Calculated properties

rhodium ditelluride [Pnnm], +1% uniaxial strain along [010], other dimensions held by PET-OMat-S (machine-learned potential) → energy relative to the unstrained cell 1.117 meV/atom, uniaxial stress, positive in tension 1.433 GPa
BaCaTi2O6 [P4mm], -2% biaxial strain in the (001) plane by PBE → energy relative to the unstrained cell 2.654 meV/atom, mean in-plane stress, positive in tension -1.650 GPa
SnSi$_{11}$ [R3], +4.5% biaxial strain in the (0001) plane, other dimensions held by GFN1-xTB (tight binding) → energy relative to the unstrained cell 47.56 meV/atom, mean in-plane stress, positive in tension 6.481 GPa
beta-copper(I) chloride, -1% uniaxial strain along [1-100] by PBE → energy relative to the unstrained cell 0.235 meV/atom, uniaxial stress, positive in tension -0.287 GPa
Hg$_{2}$SSe [P$\bar{4}$m2], +0.5% biaxial strain in the (001) plane by MACE-MPA-0 (machine-learned potential) → energy relative to the unstrained cell 0.150 meV/atom, mean in-plane stress, positive in tension 0.163 GPa
K$_{5}$CuSb$_{2}$ [R$\bar{3}$m], +1.2% biaxial strain in the (0001) plane by LDA → energy relative to the unstrained cell 1.601 meV/atom, mean in-plane stress, positive in tension 0.623 GPa
SnGe$_{3}$ [P$\bar{3}$m1], +0.8% biaxial strain in the (0001) plane by LDA → energy relative to the unstrained cell 1.485 meV/atom, mean in-plane stress, positive in tension 1.172 GPa
2H-SnS2 [P-3m1], -3.6% uniaxial strain along [1-100] by PBE+D3(BJ) → energy relative to the unstrained cell 10.96 meV/atom, uniaxial stress, positive in tension -4.341 GPa
β-Si3N4 [P63/m], -2% biaxial strain in the (10-10) plane by PBEsol (remark: doubtful) → energy relative to the unstrained cell 12.92 meV/atom
Hf$_{8}$O$_{13}$ [R$\bar{3}$], +1.6% biaxial strain in the (10-10) plane by PET-MAD-S 1.6+D3(BJ) (machine-learned potential) → energy relative to the unstrained cell 4.889 meV/atom, mean in-plane stress, positive in tension 3.464 GPa
HfVTi$_{2}$O$_{8}$ [Cmm2], +1% biaxial strain in the (100) plane by PET-OMat-S (machine-learned potential) → energy relative to the unstrained cell 3.481 meV/atom, mean in-plane stress, positive in tension 4.793 GPa
HfTiSn3S5Se5 [P3m1], -2.25% biaxial strain in the (0001) plane, other dimensions held by PBE+D3(BJ) → energy relative to the unstrained cell 11.74 meV/atom, mean in-plane stress, positive in tension -3.676 GPa
VHfTaC$_{3}$ [P$\bar{3}$m1], +1.6% uniaxial strain along [0001], other dimensions held by PET-OMat-S (machine-learned potential) → energy relative to the unstrained cell 3.990 meV/atom, uniaxial stress, positive in tension 7.319 GPa
Cu2Mn2AsSb [P4mm], -2.4% uniaxial strain along [001] by MACE-MPA-0 (machine-learned potential) (remark: not the ground state) → energy relative to the unstrained cell 2.486 meV/atom, uniaxial stress, positive in tension -2.046 GPa
HfTiW$_{4}$ [F$\bar{4}$3m], +4.5% shear strain between [001] and [110] by PET-OMat-S (machine-learned potential) → energy relative to the unstrained cell 11.95 meV/atom, shear stress 4.727 GPa
ilmenite-type zinc metatitanate [R$\bar{3}$], +0.8% uniaxial strain along [11-20] by rigid-ion Morse (force field) → energy relative to the unstrained cell 0.514 meV/atom, uniaxial stress, positive in tension 1.987 GPa